First-principles data

crystal	space group	system	method	magnetic moment [μB/atom]
Te4Ti3	R-3m, no. 166	constrained to the Sn3Te4 lattice	hybrid DFT (HSE06)	0.57